DFT results

Th₂Al (I4/mcm), (321) facet by r2SCAN+rVV10 -> surface energy γ 1.51 J m⁻²
ordered Mn₃Ge₀.₅Si₀.₅ (P4/mmm), (001) facet by DFT-r2SCAN -> surface energy γ 1.78 J m⁻²
Sc₂₃Al₄₀AsO₉₆ (C222) by DFT-r2SCAN -> calculated density 3.88 g/cm³, decomposition energy (negative if stable) 39 meV per atom, atomisation energy per atom 6.63 eV per atom
tetragonal InTe (I4/mcm) by DFT-r2SCAN -> net spin moment 0.00 μB per atom